DFT-HSE06 predicts that intermetallic Pd$_{2}$In in Pnma (remark: not checked against measurements) has an areal ballistic conductance for transport normal to the (111) plane of 0.588 ×10¹⁵ S/m² and an orientation-averaged ballistic conductance per unit area of 0.578 ×10¹⁵ S/m².

RPBE gives intermetallic ZrPtGa in P$\bar{6}$2m (remark: not checked against measurements; the lattice has imaginary phonons at 295 K in one or more functionals) an areal ballistic conductance for transport normal to the (0001) plane of 0.513 ×10¹⁵ S/m², an areal ballistic conductance for transport normal to the (10$\bar{1}$0) plane of 0.0695 ×10¹⁵ S/m², an areal ballistic conductance for transport normal to the (11$\bar{2}$0) plane of 0.0690 ×10¹⁵ S/m², an areal ballistic conductance for transport normal to the (10$\bar{1}$1) plane of 0.444 ×10¹⁵ S/m² and an orientation-averaged ballistic conductance per unit area of 0.263 ×10¹⁵ S/m².